First-principles data

According to rev-vdW-DF2, an ordered monolayer of the thiol C2H6S (R-SH → RS* + H*, R = ethyl, H* on a surface anion) on adsorbate-free anatase TiO<sub>2</sub>(101) (3.45 molecules per square nanometre, with 2 in the computational cell) (remark: this kind of calculation missed its lab check; protons moved, so the layer isn't quite the equation's product) has a molecular layer thickness, taken as the vertical distance from the uncoated surface's top atom to the layer's top atom, H not counted of 3.2 Å.

At the rev-vdW-DF2 level, an ordered monolayer of the carboxylic acid C3H6O2 (R-COOH → RCOO* + H*, R = ethyl, H* on a surface anion) on adsorbate-free α-Al<sub>2</sub>O<sub>3</sub>(0001) (5.11 molecules per square nanometre, with 1 in the computational cell) (remark: this kind of calculation missed its lab check) shows a molecular layer thickness, taken as the vertical distance from the uncoated surface's top atom to the layer's top atom, H not counted of 4.4 Å.

At the rev-vdW-DF2 level, an ordered monolayer of the carboxylic acid C13H10O2 (R-COOH → RCOO* + ½ H2, R = biphenyl-4-yl) on bare Cu(111) surface (4.55 molecules per square nanometre, with 2 in the computational cell) (remark: this kind of calculation missed its lab check) shows a molecular layer thickness, taken as the vertical distance from the uncoated surface's top atom to the layer's top atom, H not counted of 11.2 Å.

At the rev-vdW-DF2 level, an ordered monolayer of the carboxylic acid C9H18O2 (R-COOH → RCOO* + ½ H2, R = octyl) on bare W(110) surface (4.72 molecules per square nanometre, with 1 in the computational cell) (remark: this kind of calculation missed its lab check) shows a molecular layer thickness, taken as the vertical distance from the uncoated surface's top atom to the layer's top atom, H not counted of 11.3 Å.

At the rev-vdW-DF2 level, an ordered monolayer of the phosphonic acid C4H11O3P (R-PO(OH)2 → RPO3* + H2, R = butyl) on bare Mo(110) (3.58 molecules per nm², 1 per cell) (remark: this kind of calculation missed its lab check) shows a molecular layer thickness, taken as the vertical distance from the uncoated surface's top atom to the layer's top atom, H not counted of 6.4 Å.

According to rev-vdW-DF2, an ordered monolayer of the phosphonic acid C6H7O3P (R-PO(OH)2 → RPO3H* + H*, R = phenyl, H* on a surface anion) on bare (111) surface of Cu<sub>2</sub>O (3.23 molecules per square nanometre, with 1 in the computational cell) (remark: this kind of calculation missed its lab check; a non-stoichiometric surface may be more stable; includes a rearrangement of the surface) has a molecular layer thickness, taken as the vertical distance from the uncoated surface's top atom to the layer's top atom, H not counted of 6.0 Å.

According to rev-vdW-DF2, an ordered monolayer of the phosphonic acid C11H25O4P (R-PO(OH)2 → RPO3H* + ½ H2, R = 11-hydroxyundecyl) on bare Co(0001) surface (3.17 molecules per square nanometre, with 1 in the computational cell) (remark: this kind of calculation missed its lab check) has a molecular layer thickness, taken as the vertical distance from the uncoated surface's top atom to the layer's top atom, H not counted of 11.2 Å.

At the rev-vdW-DF2 level, an ordered monolayer of the sulfonic acid C18H38O3S (R-SO3H → RSO3* + H*, R = octadecyl, H* on a surface anion) on bare monoclinic HfO<sub>2</sub>(-111) substrate (4.58 molecules per square nanometre, with 2 in the computational cell) (remark: this kind of calculation missed its lab check) shows a molecular layer thickness, taken as the vertical distance from the uncoated surface's top atom to the layer's top atom, H not counted of 20.1 Å.

At the rev-vdW-DF2 level, an ordered monolayer of the sulfonic acid C18H38O3S (R-SO3H → RSO3* + H*, R = octadecyl, H* on a surface anion) on bare monoclinic ZrO<sub>2</sub>(-111) substrate (4.51 molecules per square nanometre, with 2 in the computational cell) (remark: this kind of calculation missed its lab check) shows a molecular layer thickness, taken as the vertical distance from the uncoated surface's top atom to the layer's top atom, H not counted of 20.0 Å.

At the rev-vdW-DF2 level, an ordered monolayer of the phosphonic acid C12H27O3P (R-PO(OH)2 → RPO3* + H2, R = dodecyl) on bare Au(111) (3.92 molecules per nm², 2 per cell) (remark: this kind of calculation missed its lab check; without the herringbone reconstruction) shows a molecular layer thickness, taken as the vertical distance from the uncoated surface's top atom to the layer's top atom, H not counted of 13.8 Å.

According to rev-vdW-DF2, an ordered monolayer of the alcohol C4H10O (R-OH → RO* + H*, R = butyl, H* on a surface anion) on bare monoclinic WO<sub>3</sub>(001) substrate (1.84 molecules per square nanometre, with 1 in the computational cell) (remark: this kind of calculation missed its lab check; protons moved, so the layer isn't quite the equation's product) has a molecular layer thickness, taken as the vertical distance from the uncoated surface's top atom to the layer's top atom, H not counted of 2.9 Å.

At the rev-vdW-DF2 level, an ordered monolayer of the thiol C11H24S (R-SH → RS* + ½ H2, R = undecyl) on bare Ru(0001) surface (5.29 molecules per square nanometre, with 1 in the computational cell) (remark: this kind of calculation missed its lab check) shows a molecular layer thickness, taken as the vertical distance from the uncoated surface's top atom to the layer's top atom, H not counted of 16.1 Å.